Simulation summary

Q: What does LAK on r2SCAN geometries give for an O atom (bonded to 1 In, 1 Ga and 1 Zn at 1.83 to 2.18 Å) in non-crystalline In–Ga–Zn oxide with [In]:[Ga]:[Zn] = 4:2:3 (defect-free, quenched sample 6) (remark: such values missed their lab check; a learned potential made the glass)?
A: The quadrupole coupling C_Q of ¹⁷O is 5.12 MHz.

Q: What does r2SCAN-D4//ωB97X-D3(BJ) give for the gas-phase dissociative electron attachment e⁻ + HfCl(OEt) → HfCl⁻ + OEt (remark: not checked against measurements; the spin-orbit correction may lower a closed shell slightly too much; a structure keeps a stray imaginary mode)?
A: The thermochemical threshold energy at 0 K is 4.67 eV.